Compound	System	Functional	Remark	⁷¹Ga quadrupole coupling constant (C_Q) [MHz]	Asymmetry parameter of the nuclear quadrupole interaction
amorphous In-Ga oxide (In:Ga = 1:5)	Ga atom (neighbours O at 1.81, 1.83, 1.84 and 1.86 Å; nearest metal Ga at 3.01 Å; 2.16 Å from the defect) at interstitial H (charge +1; as a hydroxyl; nearest metals Ga at 2.2 Å, Ga at 2.5 Å, In at 2.6 Å, Ga at 2.8 Å and Ga at 3.0 Å)	HSE06 on r2SCAN geometries	such values missed their lab check; a learned potential made the glass	-13.6	0.75